Simulation summary

Compound  Case  Method  Remark  Initial-state ΔBE(O 1s) vs. the O mean in the defect-free film [eV]  Initial-state oxygen 1s core-electron binding energy minus that of the same atom without the defect [eV]
amorphous form of InGaZnO₄  O atom (bonded to 3 In and 1 Ga; 3.69 Å from the defect) at interstitial H (charge +1; as a hydroxyl; nearest metals Zn at 2.4 Å, Zn at 2.5 Å, Zn at 2.6 Å, In at 2.7 Å and Zn at 2.9 Å)  r²SCAN  not checked against measurements; a learned potential made the glass; includes a lasting rearrangement of the glass; without the cell's charged background, about 0.2 eV higher per unit of positive charge; with the core hole its sign may differ  -0.18  0.03